Calculations on the reaction Ru(C6H6)(chd·H)* + H2 → Ru(chd·H)(H2)* + C6H6 (with the co-reactant's H-H bond parted) on Ru(C₆H₆)(chd)-exposed amorphous HfO₂ (6.7 OH·nm⁻²) carrying O-Ru(C₆H₆)(chd·H)* from reaction with O-H* (slab cell with a surface area of 1.19 nm²) with r2SCAN+rVV10 (remark: a structure isn't fully relaxed; one patch of a glass that a learned potential made) yield a length of the Ru-H bond created by the reaction, measured in the product of 1.55 Å.